crystal & space group & case & method & result \\
\hline
CaFe4(AsO4)2(SO4)4 & P-1 & gap: HSE06, wavelength: 589, thickness: 500 & r2SCAN+rVV10 with independent particles and HSE06's gap & spread of the onset of absorption between polarisations 0.02 eV; absorption coefficient at 589 nm 0.00 per μm; limiting solar efficiency of a film 500 nm thick 0.2 %; electronic permittivity by independent particles 3.19; Abbe number 22.1 \\
BiLiSr$_{4}$Te$_{3}$ & Pbcm & gap: HSE06, wavelength: 589, thickness: 500 & r2SCAN with independent particles and HSE06's gap & spread of the onset of absorption between polarisations 0.10 eV; absorption coefficient at 589 nm 0.25 per μm; limiting solar efficiency of a film 500 nm thick 15.3 %; electronic permittivity by independent particles 6.37 \\
TiSn5O12 & P2/c & gap: HSE06, wavelength: 589, thickness: 500 & r2SCAN+rVV10 with independent particles and HSE06's gap & spread of the onset of absorption between polarisations 0.46 eV; absorption coefficient at 589 nm 0.00 per μm; limiting solar efficiency of a film 500 nm thick 0.0 %; electronic permittivity by independent particles 4.10; Abbe number 29.4 \\
Zn2Pd2W3MoS16 & Cmm2 & gap: G0W0, wavelength: 589, thickness: 500 & r2SCAN+rVV10 with independent particles and G0W0's gap & spread of the onset of absorption between polarisations 0.29 eV; absorption coefficient at 589 nm 0.00 per μm; limiting solar efficiency of a film 500 nm thick 6.2 %; electronic permittivity by independent particles 5.75 \\
RbS$_{3}$Sb & P2$_{1}$ & gap: HSE06, wavelength: 589, thickness: 500 & r2SCAN+rVV10 with independent particles and HSE06's gap & spread of the onset of absorption between polarisations 0.20 eV; absorption coefficient at 589 nm 0.00 per μm; limiting solar efficiency of a film 500 nm thick 8.6 %; electronic permittivity by independent particles 5.50 \\
Ca$_{2}$Li$_{3}$N$_{4}$P & P2$_{1}$ & gap: HSE06, wavelength: 589, thickness: 500 & r2SCAN with independent particles and HSE06's gap & spread of the onset of absorption between polarisations 0.50 eV; absorption coefficient at 589 nm 0.00 per μm; limiting solar efficiency of a film 500 nm thick 0.2 %; electronic permittivity by independent particles 4.34; Abbe number 22.4 \\
Cd$_{3}$Hf$_{4}$Mg$_{5}$O$_{16}$ & C2 & gap: HSE06, wavelength: 589, thickness: 500 & r2SCAN+rVV10 with independent particles and HSE06's gap & spread of the onset of absorption between polarisations 0.03 eV; absorption coefficient at 589 nm 0.00 per μm; limiting solar efficiency of a film 500 nm thick 0.0 %; electronic permittivity by independent particles 3.56; Abbe number 40.7 \\
ThTiO4 & I41/a & gap: HSE06, wavelength: 589, thickness: 500 & r2SCAN with independent particles and HSE06's gap & spread of the onset of absorption between polarisations 0.06 eV; absorption coefficient at 589 nm 0.00 per μm; limiting solar efficiency of a film 500 nm thick 0.0 %; electronic permittivity by independent particles 4.41; Abbe number 35.2 \\